| Compound | Symmetry | Method | Result |
|---|---|---|---|
| monoclinic ErLi3Se6Tb2 | C2/m, monoclinic | DFT (r2SCAN) | electron effective mass along the b axis 0.41 m_0; electron effective mass along a 0.41 m_0; conduction-band effective mass normal to the (001) plane 0.54 m_0 |
| monoclinic Ba2GeP2 | P21/c, monoclinic | r2SCAN+rVV10 | m_e* at 3° from c 0.35 m_0; electron effective mass along the b axis 0.55 m_0; m_n* at 3° to the bc-plane normal 1.8 m_0 |
| monoclinic CaCl5CoK | C2/c, monoclinic | r2SCAN+U+rVV10 | electron effective mass at 4° from c* 43 m_0 |
| monoclinic CsNpRbS3 | C2/c, monoclinic | r2SCAN+rVV10 | m_e* at 8° from c 4.2 m_0; electron effective mass along the b axis 20 m_0; m_n* at 8° to the bc-plane normal 32 m_0 |
| C5H6NO7V3 | P21 | r2SCAN+rVV10 | electron effective mass along the b axis 18 m_0 |
| monoclinic B2Cu2S3Se | C2, monoclinic | DFT (r2SCAN) | m_e* at 3° from c 0.37 m_0; electron effective mass along the b axis 0.38 m_0; m_n* at 3° to the bc-plane normal 0.73 m_0 |
| monoclinic C6H13Cl2NO5 | P21, monoclinic | r2SCAN+rVV10 | electron effective mass along the b axis 4.6 m_0; electron effective mass m_e* at 14° from a 24 m_0; electron effective mass at 14° from c* 43 m_0 |
| orthorhombic At4Na2Pb | Cmmm, orthorhombic | r2SCAN+rVV10 | m_e* along c 0.22 m_0; electron effective mass along the b axis 0.47 m_0; electron effective mass along a 0.53 m_0 |
| K2TcBr2F4 | C2/m | DFT (r2SCAN) | electron m* at 9° relative to [10−1] 14 m_0; electron effective mass along the b axis 26 m_0 |
| monoclinic Al2Ba3N4 | C2/c, monoclinic | DFT (r2SCAN) | m_n* at 7° to the bc-plane normal 0.65 m_0; m_e* at 7° from c 1.2 m_0; electron effective mass along the b axis 2.0 m_0 |
| tetragonal CaEuRb2Sb2 | P-4m2, tetragonal | r2SCAN+rVV10 | electron effective mass in the ab plane 1.1 m_0; m_e* along c 0.49 m_0 |
| iseite (Mn2Mo3O8) | - | r2SCAN+U | electron effective mass in the ab plane 6.4 m_0; m_e* along c 41 m_0 |
| trigonal As2BiO8Tl3 | P-3m1, trigonal | DFT (r2SCAN) | electron effective mass in the ab plane 0.42 m_0; m_e* along c 1.3 m_0 |
| tetragonal Ba5Ni4O21Y8 | I4/m, tetragonal | r2SCAN+U | electron effective mass in the ab plane 3.1 m_0; m_e* along c 2.3 m_0 |
| monoclinic Pb2S8Zr3 | C2/m, monoclinic | r2SCAN+rVV10 | electron effective mass along the b axis 0.44 m_0; electron effective mass m_e* at 12° from a 0.46 m_0; electron effective mass at 12° from c* 4.1 m_0 |
| monoclinic C13H14Br2Ti | C2/c, monoclinic | r2SCAN+rVV10 | electron m* at 5° relative to [101] 4.5 m_0; electron effective mass along the b axis 22 m_0; electron m* at 17° relative to [10−1] 42 m_0 |
| rhombohedral AuCrO2 | R-3m, rhombohedral | r2SCAN+U | electron effective mass in the ab plane 0.86 m_0; m_e* along c 0.83 m_0 |
| monoclinic LiS4TaTl2 | C2, monoclinic | r2SCAN+rVV10 | conduction-band effective mass normal to the (001) plane 0.62 m_0; electron effective mass along a 0.85 m_0; electron effective mass along the b axis 1.5 m_0 |
| monoclinic CoO4V | C2/m, monoclinic | r2SCAN+U | electron effective mass along the b axis 0.97 m_0; m_n* at 16° to the bc-plane normal 4.6 m_0; m_e* at 16° from c 16 m_0 |
| monoclinic AgCaSe3Y | C2/m, monoclinic | DFT (r2SCAN) | m_e* along c 0.32 m_0; electron effective mass along the b axis 0.33 m_0; effective electron mass along a* 1.1 m_0 |
| tetragonal Mg30O32TiV | P4/mmm, tetragonal | r2SCAN+U | electron effective mass in the ab plane 0.37 m_0; m_e* along c 0.38 m_0 |
| orthorhombic CaNiO9P2V | Pnma, orthorhombic | r2SCAN+U | electron effective mass along the b axis 4.0 m_0 |
| rhombohedral GeNiO3 | R-3, rhombohedral | r2SCAN+U | electron effective mass in the ab plane 0.32 m_0; m_e* along c 0.34 m_0 |
| triclinic Ag2O7P2Pb | P-1, triclinic | DFT (r2SCAN) | electron effective mass m_e* at 9° from a 0.78 m_0; electron effective mass at 9° from the normal to the ac plane 1.1 m_0; m_e* at 4° from c 4.7 m_0 |